DFT results

We ran harmonic transition-state theory on RPBE//rev-vdW-DF2 on the reaction hfac* + HI* → Hhfac* + I* on Ru(0001) (Hhfac: hexafluoroacetylacetone (enol), hfac: hexafluoroacetylacetonate) (remark: a lower minimum lies just before the saddle) and found that its log10 of the forward rate constant in s⁻¹ (200 °C, per site at unit coverages) is 12.1, its log10 of the forward rate constant in s⁻¹ (300 °C, per site at unit coverages) is 12.0 and its log10 of the forward rate constant in s⁻¹ (400 °C, per site at unit coverages) is 11.9.